First-principles data

wurtzite AlN with B on 4.17% of the cation sites and Gd on 4.17% of the cation sites, stress-free, one quasi-random Al44B2Gd2N48 cell, single domain by DFT-PBEsol (remark: not checked against measurements) => elastic constant C11 355 GPa, elastic constant C12 136 GPa, elastic constant C13 113 GPa, elastic constant C33 340 GPa, elastic constant C44 103 GPa
gas-phase reaction GaH2(vinyl) → GaH3 + C2H2 by ωB97M(2)//PBE0-D3(BJ) (remark: not checked against measurements) => reaction enthalpy at 298 K 169.4 kJ/mol
Si–N bond cleavage by aqueous H2PO4⁻ in the silicon nitride cluster model Si(OH)3-NH2, 1 M etchant, 3 more waters treated explicitly, associative channel by ωB97M-V/C-PCM//B3LYP-D4 (remark: this method missed its lab check; ωB97M-V's Si-N barriers are far below those from measured etch rates) => Gibbs energy barrier at 25 °C (largest rise from the reactants or any minimum reached first) 25.2 kJ/mol, log10 of the Eyring rate per bond in s⁻¹ (25 °C, 1 mol/L of etchant) 8.4
OH-covered Cu2O(100) (5.6 bridging OH per nm²), a model for native Cu oxide, reaction H2 → H* + H*, 1.43 nm² slab cell, gas phase at 10 Pa by transition-state theory on rev-vdW-DF2//r2SCAN+rVV10 (remark: r2SCAN+rVV10 missed its lab check on barriers; a higher saddle may lie on the way; a lower path may exist; the product can fall back, so it assumes a further step that takes 1 s; with estimated vibrations) => log10 of the net rate per site in s⁻¹, ignoring competing reactions (150 °C) -13.8, log10 of the net rate per site in s⁻¹, ignoring competing reactions (250 °C) -12.8, log10 of the net rate per site in s⁻¹, ignoring competing reactions (350 °C) -12.6, log10 of the net rate per site in s⁻¹, ignoring competing reactions (450 °C) -12.5